Q: What does rVV10 give for an atomically thin sheet of Mn3RhTe8 (R-3m, no. 166) (layer number N = 1)?
A: The cleaving energy is 0.47 J m⁻².

Q: What does rev-vdW-DF2 give for an atomically thin sheet of Sb3Se4 (C2/m, no. 12) (layer number N = 1) (remark: doubtful: it relaxed to a cell whose proportions differ from the given one's by over 8%)?
A: The cleaving energy is 0.35 J m⁻².